DFT results

According to transition-state theory on optB88-vdW//r²SCAN+rVV10 (no better than guessing on published processes), the initial uptake of isopropoxodimethylaluminium after the inhibitor acetylacetone (enol) (100 Pa; a layer with a one-molecule gap in each cell wherever it stays) on clean Cu(111) vs. amorphous SiO$_2$ with 4.1 OH/nm² (precursor partial pressure 10 Pa) (remark: r2SCAN+rVV10 missed its lab check on sticking probabilities; first steps on ideal surfaces, not a film's selectivity; one patch of a glass that a learned potential made; the limits are for a further step that takes 1 s or no time; the reference surface relaxed to a lower form; the slab has a lower form; this approach missed its lab check on selectivity; uptake on Cu(111) is rough; uptake on SiO2 may be too high) has a lower bound on log10(r$_{uptake}$ on Cu(111) / r$_{uptake}$ on SiO$_2$) at 350 °C of -1.3 and an upper limit of log10(R_Cu(111)/R_SiO$_2$) for uptake at 350 °C of -0.2.